Simulation summary

formula; case; theory; remark; ²⁹Si Fermi contact term [MHz]; ²⁹Si anisotropic hyperfine parameter b (with A∥ = a + 2b) [MHz]
4H-SiC; complex of a substitutional N impurity at the C site and a Si-on-C antisite, 4H polytype, charge 0, spin 1/2, on the hexagonal site of C and the quasi-cubic site of C, about Cs symmetry, nucleus: Si with 4 Si at 2.15 to 2.19 Å, part of the defect, 2.17 Å from the atom with the most spin; DD-PBE0 on HSE06 geometries; "this charge is never the stable one; rough, as it's sensitive to the k-mesh; the isotropic part lacks core polarization"; -27.4; -1.33
Si-I; complex of a substitutional Au impurity and a substitutional In impurity, charge -1, spin 1/2, about Cs symmetry, nucleus: Si with 3 Si at 2.33 to 2.36 Å and 1 In at 2.54 Å, 4.57 Å from the atom with the most spin, mean of 2 alike; DD-PBE0 on HSE06 geometries; the isotropic part lacks core polarization; -9.83; -4.08